Calculated properties

* hexagonal NiPd (P-6m2, #187), (11-20) slab, 6.8 Å thick layer: GGA-PBE total magnetic moment per atom 0.54 μ_B/atom
* rhombohedral AlBiFe2O6 (R3, #146), neutral Al vacancy (V_Al), 40-atom host supercell: GGA-PBE net μ_spin per cell 3 μ_B, largest local magnetic moment (spin contribution) 3.498 μ_B